| crystal | space group | case | functional | remark | result |
|---|---|---|---|---|---|
| N on O's site in amorphous In-Ga-Zn oxide (In:Ga:Zn = 5:1:3) | - | at an O site originally bonded to Ga at 1.92 Å, Zn at 2.14 Å, In at 2.26 Å, In at 2.28 Å | DD-PBE0 | a learned potential made the glass; not checked against measurements, and a related check on crystals missed; one site in one model | (-/+) defect level below the bottom of the conduction band 0.94 eV; (-/+) defect level above the top of the valence band 1.91 eV |
| silicon nitride | P6_3/m | β-Si3N4 prototype, compression ∥ [2-1-10], all other σij = 0 | DFT-r2SCAN | the structure may change to another form before the highest stress; past the peak, where the crystal may have given way | compressive load per unit instantaneous area at 26% axial shortening 25.5 GPa |